Calculated properties

Sb in Im-3m by PBE+rVV10L => average DOS within approximately ±0.2 eV of the Fermi level 0.592 states/eV per atom, mean carrier speed at the Fermi energy 14.75 10⁵ m/s
Hf$_2$ZrSnS$_8$ in I-42m, No. 121 by optB88-vdW => effective mass of electrons 0.60 m_0
CoSnO$_3$ in R-3, No. 148 by PBEsol+U => magnetic moment per atom 0.00 μ_B/atom
CdI2-type PtSe$_2$, (0001)-plane biaxial strain: +2.4% by LDA => lowest zone-center optical phonon frequency (negative if imaginary) 156.3 cm^-1
face-centered cubic Li by optB88-vdW => second-order elastic constant C$_{44}$ 13.42 GPa, VRH Poisson's ratio 0.324; vs observed: Li (bcc, Im-3m): Poisson's ratio 0.362 (298 K, annealed)
α-SnO by PBEsol+D3(BJ) => lowest zone-center optical phonon frequency (negative if imaginary) 118.3 cm^-1
CuPt-ordered In$_{0.5}$Ga$_{0.5}$Sb in R3m, No. 160, (0001)-plane biaxial strain: +1% by LDA => elastic strain energy 1.972 meV per atom, average in-plane stress (tensile positive) 0.973 GPa
ordered Sn$_{0.5}$Si$_{0.5}$O$_2$ in Cc, No. 9, +1.2% [010] uniaxial strain by r²SCAN => elastic strain energy 0.062 meV per atom, σ (uniaxial, tension positive) 0.512 GPa
FeCoPtNi in Pmmm, No. 47 by EAM (force field) => G$_{Hill}$ 51.76 GPa, Hill-averaged Young's modulus 142.1 GPa
cubic perovskite CsHgF3 in Pm-3m by PW91 => theoretical E$_g$ 0.82 eV
ordered PbS$_{0.375}$Se$_{0.625}$ in C2/m, No. 12 by PBE (remark: doubtful) => hole effective mass (harmonic mean over directions) 0.127 m_0
Ta$_2$B in P-3m1, No. 164, lattice parameters set to Ta$_2$C values by PBE => average DOS within approximately ±0.2 eV of the Fermi level 0.661 states/eV per atom, mean carrier speed at the Fermi energy 4.184 10⁵ m/s
GeSi11 in Cm by PET-OMat-S (machine-learned potential) => volume 20.6 Å³/atom
ordered Mg$_{0.5}$Cd$_{0.5}$Te in P-4m2, No. 115 by revPBE => volume 36.7 Å³/atom
ordered ZnS$_{0.5}$Se$_{0.5}$ in P3m1, No. 156, (0001)-plane biaxial strain: +1% by PBE => ε$_s$ 10.2
Zn$_2$LaTaN$_4$ in I-4m2, No. 119 by WC (remark: doubtful: it includes the strain energy of another functional's geometry) => E$_f$ -0.77 eV/atom